At the GGA-PBE level, RuCoNi₂Si₈ in R3̄m, #166 ((112̄0) biaxial strain, ε = +1.2%) shows a cell volume per atom of 13.8 Å³/atom.